DFT-r2SCAN gives AlCu$_2$Ti (#194) a lattice constant a of 4.106 Å and a c-axis lattice parameter of 7.591 Å. DFT-r2SCAN gives LuN$_2$Nb (#194) a lattice constant a of 3.149 Å and a c-axis lattice parameter of 10.90 Å. DFT-PBEsol gives a (10$\bar{1}$0)-oriented slab of GaIrV (thickness: approx. 12 Å, indexing: ordered cell) a lattice constant a of 2.781 Å, a lattice parameter b of 7.175 Å, an average nearest-neighbour interatomic distance of 2.508 Å and a distance between the outermost atomic planes of 10.62 Å. DFT-r2SCAN gives FeCo3PtNi3 (R-3m) a lattice constant a of 5.054 Å and a c-axis lattice parameter of 12.48 Å. DFT-r2SCAN gives substitutional Ag on the Pd site (AgPd) (4-fold site) in As$_4$La$_2$MgPd$_3$ (#21) (site fraction 1/9) a lattice constant a of 6.252 Å, a lattice parameter b of 6.266 Å, a c-axis lattice parameter of 10.52 Å, an average distance from the impurity site to the 4 nearest atoms of 2.717 Å and a lattice volume change on a per-atom basis of 1.330 %. DFT-r2SCAN gives CaCuLaPd (#6) a lattice constant a of 4.049 Å, a lattice parameter b of 4.405 Å, a c-axis lattice parameter of 5.857 Å, a density of 5.910 g cm⁻³, an average nearest-neighbour interatomic distance of 2.888 Å and an average distance from Cu to its 9 nearest neighbors of 3.008 Å. DFT-r2SCAN gives a substitutional Ir atom (IrNi) in hexagonal close-packed nickel (site fraction 1/36) a lattice constant a of 2.456 Å, a c-axis lattice parameter of 4.084 Å, an average distance from the impurity site to the 12 nearest atoms of 2.499 Å and a lattice volume change on a per-atom basis of 1.298 %. DFT-HSE06 gives substitutional P on the As site (PAs) in scheelite-type lanthanum orthoarsenate (site fraction 1/10) a lattice constant a of 5.164 Å, a c-axis lattice parameter of 11.88 Å, an average distance from the impurity site to the 4 nearest atoms of 1.552 Å and a lattice volume change on a per-atom basis of -0.629 %. DFT-r2SCAN gives substitutional In on the Co site (InCo) in Co$_2$Si$_2$Zr (#139) (x_In = 10%) a lattice constant a of 3.754 Å, a c-axis lattice parameter of 9.791 Å, an average distance from the impurity site to the 4 nearest atoms of 2.477 Å and a lattice volume change on a per-atom basis of 3.904 %. DFT-r2SCAN gives ordered Na$_2$AgP$_{0.5}$Sb$_{0.5}$ (#38) a lattice constant a of 5.643 Å, a lattice parameter b of 8.954 Å and a c-axis lattice parameter of 7.567 Å. DFT-r2SCAN predicts that Rh$_6$S$_5$SbSn$_6$ (#1) (near pair) has a lattice constant a of 8.909 Å, a lattice parameter b of 8.904 Å, a c-axis lattice parameter of 9.460 Å and a minimum Sb–Sb separation of 3.478 Å. DFT-r2SCAN predicts that Nb substituting for W in WGa4 (Im-3m) (1 in 5) has a lattice constant a of 5.879 Å, an average distance from the impurity site to the 8 nearest atoms of 2.571 Å and a lattice volume change on a per-atom basis of 1.747 %.